Q: What does r²SCAN+rVV10//rev-vdW-DF2 give for OH adlayer on the Al/Ni-terminated NiAl(110) surface (0.94 nm² cell) (remark: not checked against measurements)?
A: The E_f per adsorbate at 1.1 nm⁻² (average, referenced to H2O(g) and H2(g)) is -0.81 eV.

Q: What does RPBE//rev-vdW-DF2 give for adsorbed layer of N atoms on Co/Si-terminated CoSi2(110) (1.21 nm² cell) (remark: not checked against measurements; the surface itself rearranges; lies above a mixture of thinner and denser layers in rev-vdW-DF2; may be far too high, as forms that rebuild the surface were set aside)?
A: The adlayer formation energy per adsorbate at 9.9/nm², with gas-phase N2 as the reference state is -0.03 eV and the adlayer formation energy per adsorbate at 13.2/nm², with gas-phase N2 as the reference state is 0.00 eV.

Q: What does r²SCAN+rVV10//rev-vdW-DF2 give for OH adlayer on the Si/Ti-terminated Ti5Si3(0001) surface (1.44 nm² cell) (remark: not checked against measurements; run without spin, with rev-vdW-DF2's change with spin added)?
A: The E_f per adsorbate at 2.1 nm⁻² (average, referenced to H2O(g) and H2(g)) is -2.47 eV, the E_f per adsorbate at 4.2 nm⁻² (average, referenced to H2O(g) and H2(g)) is -1.89 eV and the E_f per adsorbate at 6.3 nm⁻² (average, referenced to H2O(g) and H2(g)) is -1.60 eV.

Q: What does RPBE//rev-vdW-DF2 give for an atomic O adlayer on the Ni/Si-terminated NiSi(010) surface (b < a < c) (1.16 nm² cell) (remark: not checked against measurements)?
A: The adlayer formation energy per adsorbate at 0.9/nm², with gas-phase O2 as the reference state is -3.25 eV and the adlayer formation energy per adsorbate at 3.5/nm², with gas-phase O2 as the reference state is -3.24 eV.

Task: estimate the optB88-vdW//rev-vdW-DF2 result for surface-bound SiF on the (111) facet of iridium (1.03 nm² cell) (remark: the surface itself rearranges; at best metastable in rev-vdW-DF2; lies above a mixture of thinner and denser layers in rev-vdW-DF2).
Answer: average formation energy per adsorbate at a coverage of 14.5 nm⁻², relative to gas-phase HF, SiH4 and H2 -1.78 eV

Task: estimate the r²SCAN+rVV10//rev-vdW-DF2 result for Cl adlayer on the Rh(111) surface (1.01 nm² cell) (remark: a forced packing, past saturation; the slab's lower magnetic state isn't used).
Answer: adlayer formation energy per adsorbate at 12.9/nm², with gas-phase Cl2 as the reference state -1.24 eV

Task: estimate the r²SCAN+rVV10//rev-vdW-DF2 result for N(CH3)2 adlayer on the Al/Sc-terminated Al3Sc(111) surface (1.16 nm² cell) (remark: not checked against measurements; the surface itself rearranges; at best metastable in rev-vdW-DF2; may be far too high, as forms that rebuild the surface were set aside).
Answer: average formation energy per adsorbate at a coverage of 6.9 nm⁻², relative to gas-phase CH4, NH3 and H2 2.07 eV

Task: estimate the r²SCAN+rVV10//rev-vdW-DF2 result for an adlayer of CN on Al-terminated RuAl(100) (1.07 nm² cell) (remark: not checked against measurements; the surface itself rearranges; may be far too high, as forms that rebuild the surface were set aside).
Answer: average formation energy per adsorbate at a coverage of 10.2 nm⁻², relative to gas-phase CH4, NH3 and H2 2.77 eV